the transition state of the gas-phase ligand exchange HfH2Cl2 + SiH4 → HfH3Cl + SiH3Cl (singlet path) was studied in ωB97X-D3(BJ), where its d(Hf–Cl) of the breaking bond equals 2.57 Å, its Mayer bond order of the scissile hafnium–chlorine bond equals 0.50, its d(Si–H) of the breaking bond equals 1.67 Å, its Mayer bond order of the scissile silicon–hydrogen bond equals 0.49, its Hf-H distance (forming bond) equals 1.95 Å and its Mayer bond index for the forming Hf-H bond equals 0.43.